Simulation summary

formula; space group; system; method; result
YAgOSe; R3m; at 4 GPa; PBEsol; ΔV/V -4.857 %
tetragonal ordered W0.75Mo0.25O3; I4mm, No. 107; at 3 GPa; RPBE; atomic volume 14.4 A^3/atom
monoclinic YAlN2; C2/m, No. 12; -; PET-OMAD-S (machine-learned potential); lowest zone-centre optic mode frequency (negative when imaginary) 151.7 cm^-1
Al2SeS; P-6m2; -; vdW-DF; E_f -1.01 eV atom⁻¹